Calculated properties

Sc5MgAl4 (space group P4/mmm)
functional: DFT (r2SCAN)
shear modulus μ: 44 GPa
Young's modulus E: 110 GPa